[GGA-PBEsol] Σ25 [112̄] symmetrical tilt boundary on the (534) plane in face-centred cubic rhodium (remark: not checked against measurements): work of separation of the interface = 4.03 J/m2
[TASK on r2SCAN geometries] B-doped SiGe (F-43m, 8.7×10²⁰ cm⁻³, 3.7% of Ge sites substituted), chemically ordered alloy, periodic neutral impurities, r2SCAN lattice of the undoped host, spin-orbit coupling neglected (remark: not checked against measurements): depth of E_F below the valence-band edge for rigid undoped-host bands with the same hole count = 0.364 eV, DOS at the Fermi level in the rigid-band approximation (undoped host, same hole density) = 3.9e+21 per eV per cm³
[transition-state theory on r2SCAN+rVV10] amorphous Si3N4 with 4.3 NH2 and 4.3 NH per nm², reaction N-H* + Ru(EtCp)2 → N-Ru(EtCp)* + EtCpH (Ru(EtCp)2 = bis(ethylcyclopentadienyl)ruthenium) at a full inhibitor layer of HCOOH (bound by HCOOH + NH2* → CHO2* + NH3; 4.3 per nm²), 1.16 nm² cell, gas at 10 Pa (remark: not checked against measurements; its edge-sharing tetrahedra may be unusually reactive; one patch of a glass that a learned potential made; the slab has a lower form; with estimated vibrations): lg(k_des/s⁻¹) for gaseous product desorption, T = 250 °C = 5.7, log10 of the fraction of impinging molecules that react at 250 °C = -23.2
[HSE06+rVV10 on r2SCAN+rVV10 geometries] single Mn atom on free-standing graphene with a divacancy whose rim is decorated with one H on each of its 4 atoms (remark: the same calculation in r2SCAN+rVV10 missed its lab check): binding energy at the most stable site, relative to the free atom (positive = bound) = 0.44 eV, E_TS (through-sheet penetration, free atom = 0) = 0.61 eV, energy relative to an adatom on the pristine sheet at its deepest site = -0.41 eV, transition-state energy for passing through the sheet, relative to an adatom on the pristine sheet = 0.64 eV
[r2SCAN meta-GGA] amorphous InGaZnO4 (cooled at 3 K/ps), Ga atom (bonded to 4 O; 3.87 Å from the defect) at interstitial H (charge -1; as a hydroxyl; nearest metals Zn at 2.3 Å, Ga at 2.3 Å, In at 2.5 Å, Ga at 2.8 Å and In at 2.8 Å) (remark: such values missed their lab check; a learned potential made the glass; it may ionize in a larger cell; metals trap two of the electrons, and in HSE06 such forms are almost never as stable as charge +1; the sign means little, as η is near 1): ⁷¹Ga QCC (C_Q) = 9.2 MHz, EFG tensor asymmetry = 0.92
[PBEsol ΔSCF on r2SCAN+rVV10 geometries] α-cristobalite SiO2(101) with 4.9 single silanols per nm², N atom (in C6H18N3Sn; bonded to 2 C and Sn; accepting an H bond from O; one of 2 alike) of the adsorbed product of the step O-H* + Sn(NMe2)4 → O-Sn(NMe2)3* + HNMe2, coverage 0.61 per nm² (remark: not checked against measurements; the product may have lower forms): N 1s binding energy shift with respect to N bound to 2 C and one Sn in gas-phase TDMASn = 1.31 eV
[r2SCAN with semicore states] a-InGaZnO (In:Ga:Zn = 3:1:1), O atom (bonded to 3 In and 1 Zn at 2.02 to 2.61 Å), defect-free, melt-quenched sample 4 (remark: such values missed their lab check; a learned potential made the glass): ¹⁷O quadrupole coupling C_Q (eQV_zz/h) = 3.15 MHz
[r2SCAN+rVV10] monoclinic (P21/c) ZrO2 with Ga on 12.5% of the cation sites and Nb on 12.5% of the cation sites, stress-free, one quasi-random Zr24Ga4Nb4O64 cell (remark: not checked against measurements): computed band gap (counting any defect levels) = 3.40 eV
[ωB97X-D3(BJ)] gaseous Al(OH2), name: aquaaluminium (remark: a structure keeps a stray imaginary mode; the neutral has a lower form): zero-point vibrational energy = 0.611 eV
[rev-vdW-DF2//r2SCAN+rVV10] W(110) (clean surface), Si2Cl6 adsorbed on a full inhibitor layer of butanethiol (bound by BuSH → C4H9* + S* + ½ H2; 2.7 per nm²), less one molecule per cell,, 1.48 nm² supercell (remark: not checked against measurements): adsorption energy of the intact molecule, negative when bound = -0.64 eV
[LAK ΔSCF on r2SCAN geometries] W(001)/Hf₀.₅Zr₀.₅O₂ (orthorhombic)/W(001) + 6.0 O/nm², O atom (bonded to 2 W at 2.03 to 2.17 Å and 2 Zr at 2.13 to 2.20 Å; 2.4 Å from the defect's centre; 1.5 Å outside the electrode's outer plane that the polarization points towards) at interstitial H (0.4 Å outside the electrode's outer plane that the polarization points towards) in a stack (remark: atoms' shifts narrowly missed their lab check; one small model of the interface; the stack has a lower, rebuilt form; the shift's zero is unsure by a few tenths of an eV): core-level O 1s binding-energy shift (relative to the mean line 3 to 5.5 Å from the metal in the orthorhombic Hf0.5Zr0.5O2 without the defect) = 0.03 eV
[r2SCAN + transition-state theory with r2SCAN vibrations] dizirconium silicide (space group I4/mcm, #140), Si excess of 0.2 at.% (remark: this method missed its lab check on diffusion in compounds; a lower path may exist): local Arrhenius slope −k_B ∂ln D/∂(1/T) at 300 °C for net-transport, non-tracer D of Si along c = 2.74 eV, log10 of the mass-transport (non-tracer) diffusion coefficient of Si along the c axis in cm²/s at 100 °C = -39.6, log10 of the mass-transport (non-tracer) diffusion coefficient of Si along the c axis in cm²/s at 300 °C = -26.7, log10 of the mass-transport (non-tracer) diffusion coefficient of Si along the c axis in cm²/s at 400 °C = -23.1, frequency factor D_0 for net transport of silicon along c, as distinct from tracer diffusion = 0.003 cm²/s, V_a of D_Si parallel to the c-axis (net-transport diffusivity, not tracer) = 0.27 atomic volumes
[r2SCAN ΔSCF on r2SCAN+rVV10 geometries] amorphous HfO₂ bearing 6.7 OH groups per square nanometer, F atom (bonded to Si) of intact adsorbed SiF4, at a coverage of 0.84/nm² (remark: its lab check passed, but had no case like this; one small patch, and a learned potential made the glass): F 1s XPS peak position on a binding-energy scale zeroed at the adsorbate-free surface's vacuum level and calibrated with one measured line = 689.84 eV
[GGA-PBEsol] Ru(0001)/Ti(0001) coincidence interface with a solute Co atom, 1.01 nm² of interface per solute atom, supercell with 16:13 surface cells, rotation angle 13.9°, in-plane strains in Ti of 2.2% and 2.2% (remark: not checked against measurements; an idealized interface, with no sites tried inside the Ti): segregation energy at the most stable site, relative to a substitutional site in bulk Ru (negative = favorable segregation) = -0.56 eV
[PBE0-D3(BJ)/SMD//B3LYP-D4 with no outer waters] aqueous conversion of [Zn(CH2N5)(H2O)5]⁺ (octahedral, singlet, ligand bound by 1 ring N) to [Zn(CH2N5)(H2O)4]⁺ (trigonal bipyramidal, singlet, ligand bound by 1 ring N), balanced by liquid water; ligand, in any protonation state: 5-aminotetrazolate (remark: not checked against measurements): ΔG° at 25 °C = 3.2 kJ/mol
[B3LYP-D4/C-PCM] second transition state in the aqueous oxidation of the Si-Si bond of SiH2(SiH3)-SiH3 (a cluster model of silicon) by HO2⁻, 3 further explicit waters, etchant at 1 mol/L, multistep oxidation; at this point: Si-O forms, Si-Si breaks and O-O breaks: r(Si–Si_leaving) = 2.506 Å, absolute value of the imaginary frequency = 404 cm⁻¹, interatomic distance r(Si-O) for the developing bond = 2.617 Å, ∠(incoming group···central atom–leaving group) = 40 deg
[rev-vdW-DF2] otherwise H-covered Si(001)-2×1, band of the Si-Cl stretch of Cl bonded to Si (mixed with the motion of the slab's own bonds; one mode per cell) at the reacting site after the step BCl3(g) → BCl2* + Cl* (at the two atoms of one dimer (bare Si and bare Si)), 2.4 nm² cell (remark: the product may have lower forms): mean bond distance of the stretching bonds = 2.102 Å
[r2SCAN on HSE06 geometries] hafnon (hafnium silicate), vacancy on the Si sublattice, charge +1, spin 3/2, about Cs symmetry, nucleus: Si with 4 O at 1.63 Å, 3.69 Å from the atom with the most spin (remark: this charge is never the stable one; a lower, rearranged state exists; the state is in doubt; the ground state is unsure; the isotropic part lacks core polarization): isotropic hyperfine constant a(²⁹Si) = -8.35 MHz, axial component b of the ²⁹Si hyperfine tensor (A∥ = a + 2b) = -1.03 MHz
[B2GP-PLYP-D3(BJ)//ωB97X-D3(BJ)] gas-phase dissociative ionization e⁻ + GaMeF → GaMe + F⁺ + 2 e⁻ (remark: not checked against measurements): 0 K thermochemical limit for the reaction = 21.42 eV
[PBE0-D3(BJ) on r2SCAN+rVV10 geometries] amorphous H₁₂Si₁₀₈ (a-Si:H, 10 at.% H), one H2O molecule, diffusion bottleneck of a single cell, 10-atom Si ring, center 1.92 Å from the nearest atom of the guest-free host, shortest contact d(O–Si) = 1.86 Å (remark: not checked against measurements; a learned potential made the glass; for the intact gas, which may also react with the glass; the gas is partly an ion, which semilocal DFT favours; a lower path may be missing): overall permeation barrier along the optimal minimum-energy path (MEP) through the glass, referenced to the isolated gas species = 3.21 eV, percolation barrier for diffusion through the glass, measured from the deepest site = 3.83 eV
[ωB97M-V//PBE0-D3(BJ)] gas-phase reaction AlEt3 + H2O → AlEt2(OH) + C2H6 (remark: not checked against measurements; the reactants first form a complex; the barrier from the reactants' complex may be much higher): enthalpy of activation at 298 K (one step, relative to separated reactants) = -16.0 kJ/mol, Gibbs free energy of activation at 298 K and 1 bar (one step, relative to separated reactants) = 31 kJ/mol, Gibbs free energy of activation at 500 K and 1 bar (one step, relative to separated reactants) = 62 kJ/mol, Gibbs free energy of activation at 700 K and 1 bar (one step, relative to separated reactants) = 92 kJ/mol
[RPBE//rev-vdW-DF2] AlI3 (space group P21/c) (remark: not checked against measurements): enthalpy of formation at 298 K from solid Al and I2 gas at 1 bar (harmonic approximation) = -0.672 eV/atom
[r2SCAN+rVV10] bare wurtzite ZnO(10-10), reaction Zn* + HCOOH(g) → Zn(HCOO)* + H* (on O) at a top Zn atom (originally bonded to 3 O), 1.34 nm² cell (remark: not checked against measurements): reaction energy for uptake of the ligand = -2.39 eV
[rev-vdW-DF2] bond scission of adsorbed CH₃NH₂ that gives CH₂NH₂* and H* on ruthenium (0001) (remark: not checked against measurements): reaction energy for separately adsorbed reactants and products = -0.22 eV